DFT results

Crystal, Symmetry, Case, Method, min[E_VB1(k) − E_VB2(k)] for the top two valence bands near the VBM (HSE06) [eV]
AgZnInSe3, #20, carriers: both, HSE06 hybrid DFT, 0.03
Cu2In2SeS3, C2, carriers: holes, HSE06 hybrid DFT, 0.01
orthorhombic BeSiN2, -, carriers: holes, HSE06 hybrid DFT, 0.01
CdAlAsSe, #29, carriers: holes, HSE06 hybrid DFT, 0.08